DFT results

| crystal | space group | method | volume [Å³ per atom] |
|---|---|---|---|
| RuNi8 | I4/mmm | r²SCAN | 11.0 |